Simulation summary

cubic Ti$_{8}$Sr$_{7}$BaO$_{24}$ (Pm$\bar{3}$m) by DFT (r2SCAN) → electric field gradient V$_{zz}$ at Ba 0.00 ×10²¹ V/m², electric field gradient V$_{zz}$ at Ti 0.24 ×10²¹ V/m², Ti-site field-gradient asymmetry parameter 0.00, magnitude of C$_{Q}$(Ti) 1.46 MHz, highest Ti NQR frequency 0.313 MHz
hexagonal Ga$_{2}$InAg$_{2}$ (P6$_{3}$/mmc) by DFT (r2SCAN) → electric field gradient V$_{zz}$ at Ag -5.98 ×10²¹ V/m², Ag-site field-gradient asymmetry parameter 0.00, electric field gradient V$_{zz}$ at In 8.27 ×10²¹ V/m², In-site field-gradient asymmetry parameter 0.00, magnitude of C$_{Q}$(In) 154 MHz, highest In NQR frequency 25.7 MHz
orthorhombic AlCo$_{2}$Y (Pmma) by DFT (r2SCAN) → electric field gradient V$_{zz}$ at Y 4.25 ×10²¹ V/m², Y-site field-gradient asymmetry parameter 0.20, electric field gradient V$_{zz}$ at Al 1.51 ×10²¹ V/m², Al-site field-gradient asymmetry parameter 0.20, magnitude of C$_{Q}$(Al) 5.34 MHz, highest Al NQR frequency 1.59 MHz
monoclinic AlCo$_{4}$Y$_{4}$ (C2/m) by DFT (r2SCAN) → electric field gradient V$_{zz}$ at Al 2.55 ×10²¹ V/m², Al-site field-gradient asymmetry parameter 0.80, magnitude of C$_{Q}$(Al) 9.05 MHz, highest Al NQR frequency 2.47 MHz
C14H10HgN6S2 (C2/c) by r2SCAN+rVV10 → electric field gradient V$_{zz}$ at S -20.2 ×10²¹ V/m², S-site field-gradient asymmetry parameter 0.95, magnitude of C$_{Q}$(S) 33.9 MHz, highest S NQR frequency 19.3 MHz
Y2ScRhAl3Ge2 (Amm2) by DFT (r2SCAN) → electric field gradient V$_{zz}$ at Rh 2.26 ×10²¹ V/m², Rh-site field-gradient asymmetry parameter 0.77, electric field gradient V$_{zz}$ at Ge -8.04 ×10²¹ V/m², Ge-site field-gradient asymmetry parameter 0.34, magnitude of C$_{Q}$(Ge) 38.1 MHz, highest Ge NQR frequency 6.29 MHz
In7GaSn4 (C2/m) by DFT (r2SCAN) → electric field gradient V$_{zz}$ at Ga 3.36 ×10²¹ V/m², Ga-site field-gradient asymmetry parameter 0.82, magnitude of C$_{Q}$(Ga) 13.9 MHz, highest Ga NQR frequency 7.69 MHz
rhombohedral GaPtCa$_{2}$ (R3m) by r2SCAN+rVV10 → electric field gradient V$_{zz}$ at Ga 14.0 ×10²¹ V/m², Ga-site field-gradient asymmetry parameter 0.00, magnitude of C$_{Q}$(Ga) 57.9 MHz, highest Ga NQR frequency 29.0 MHz